Calculated properties

As on C's site in 4H-SiC (P63mc) (4H polytype, hexagonal (h) C site, charge +1, no free-carrier scattering, 1e20 defects/cm³) was studied in HSE06 (partly with r2SCAN force constants) + T-matrix and Boltzmann transport (remark: the same calculation in r2SCAN missed its lab check on dopants that give free carriers), where its mode-averaged phonon scattering rate at 2 THz due solely to defect-induced mass disorder equals 0.41 ns⁻¹, its mode-averaged phonon scattering rate at 3 THz due solely to defect-induced mass disorder equals 2.6 ns⁻¹, its mode-averaged phonon scattering rate at 4 THz due solely to defect-induced mass disorder equals 12 ns⁻¹, its mode-averaged phonon scattering rate at 6 THz due solely to defect-induced mass disorder equals 200 ns⁻¹, its mode-averaged phonon scattering rate at 8 THz due solely to defect-induced mass disorder equals 110 ns⁻¹ and its mode-averaged phonon scattering rate at 12 THz due solely to defect-induced mass disorder equals 62 ns⁻¹.